{"compound": "monoclinic CaY2ScAs4", "space_group": "No. 10", "method": "DFT-r2SCAN", "reflectance at 450 nm [%]": 30, "reflectance at 550 nm [%]": 29, "reflectance at 633 nm [%]": 32, "reflectance at 650 nm [%]": 33}
{"compound": "rhombohedral RbOsF6", "space_group": "No. 148", "method": "DFT-r2SCAN", "energy above the hull (EAH) [meV per atom]": 0.0, "atomisation energy per atom [eV/atom]": 4.19, "crystallographic density Dx [g/cm^3]": 5.10, "formation energy E_f calculated with spin–orbit coupling (SOC) [eV/atom]": -2.420}
{"compound": "triclinic MgMnV5O12", "space_group": "No. 1", "method": "r²SCAN+U", "energy above the hull (EAH) [meV per atom]": 76, "crystallographic density Dx [g/cm^3]": 3.73}
{"compound": "monoclinic C11H16Cl3N3OV", "space_group": "No. 4", "method": "r²SCAN+rVV10", "avg. Bader vol. (N) [Å3]": 16.2, "avg. Bader vol. (H) [Å3]": 5.5, "avg. Bader vol. (V) [Å3]": 8.2, "avg. Bader vol. (C) [Å3]": 10.4, "avg. Bader vol. (O) [Å3]": 17.5, "avg. Bader vol. (Cl) [Å3]": 30.7}
{"compound": "triclinic CaFeV(P2O7)2", "space_group": "No. 1", "method": "r²SCAN+U", "atomic volume [Å^3/atom]": 13.1}
{"compound": "AgSb2", "space_group": "P21/c", "method": "r²SCAN+rVV10", "avg. Bader vol. (Ag) [Å3]": 24.2, "avg. Bader vol. (Sb) [Å3]": 31.7}
{"compound": "cubic LiAu3ZrTe4", "space_group": "No. 215", "method": "r²SCAN+rVV10", "EFG Vzz (Li) [×10²¹ V/m²]": 0.00, "EFG Vzz (Zr) [×10²¹ V/m²]": 0.00, "EFG Vzz (Te) [×10²¹ V/m²]": -22.2, "η of the EFG at Te": 0.00}
{"compound": "orthorhombic Y2Rh4In3", "space_group": "No. 64", "method": "DFT-r2SCAN", "width of the hyperbolic frequency range [eV]": 0.00, "mean ε2 over 800–2500 nm (interband only, no Drude term)": 46}
{"compound": "orthorhombic SrSi6N8", "space_group": "No. 44", "method": "DFT-r2SCAN", "energy above the hull (EAH) [meV per atom]": 0.0, "atomisation energy per atom [eV/atom]": 5.84, "crystallographic density Dx [g/cm^3]": 3.47}
{"compound": "cubic Sc3ZnC", "space_group": "No. 221", "method": "DFT-r2SCAN", "EFG Vzz (Sc) [×10²¹ V/m²]": -11.0, "η of the EFG at Sc": 0.00, "magnitude of the Sc quadrupole coupling constant [MHz]": 58.4, "highest NQR transition frequency for Sc [MHz]": 12.5, "EFG Vzz (Zn) [×10²¹ V/m²]": 0.00, "EFG Vzz (C) [×10²¹ V/m²]": 0.00}
{"compound": "monoclinic Ti4Ni3Rh2", "space_group": "No. 12", "method": "DFT-r2SCAN", "EFG Vzz (Rh) [×10²¹ V/m²]": -7.88, "η of the EFG at Rh": 0.70}
{"compound": "tetragonal LuPt2Si2", "space_group": "No. 129", "method": "DFT-r2SCAN", "occupation n_5d per Lu atom": 2.2, "occupied Lu 5d band center relative to the Fermi level [eV]": -3.31, "occupation n_4f per Lu atom": 14, "occupied Lu 4f band center relative to the Fermi level [eV]": -5.45, "occupation n_5d per Pt atom": 8.9, "occupied Pt 5d band center relative to the Fermi level [eV]": -4.80}
{"compound": "orthorhombic Rb2TeF8", "space_group": "No. 44", "method": "DFT-r2SCAN", "computed minimum direct band gap [eV]": 3.73, "computed band-gap energy (incl. SOC) [eV]": 3.74}
{"compound": "cubic AgAlCr4S8", "space_group": "No. 216", "method": "DFT-r2SCAN", "avg. Bader vol. (Ag) [Å3]": 20.4, "avg. Bader vol. (Al) [Å3]": 5.7, "avg. Bader vol. (Cr) [Å3]": 9.8, "avg. Bader vol. (S) [Å3]": 23.9}
{"compound": "cubic Rh17S15", "space_group": "No. 221", "method": "DFT-r2SCAN", "average net Bader charge per Rh atom [e]": 0.36, "average net Bader charge per S atom [e]": -0.40}
{"compound": "rhombohedral CsPaP2", "space_group": "No. 166", "method": "r²SCAN+rVV10", "basal-plane hole effective mass [m_0]": 1.1, "c-axis hole mass mh,c [m_0]": 2.3}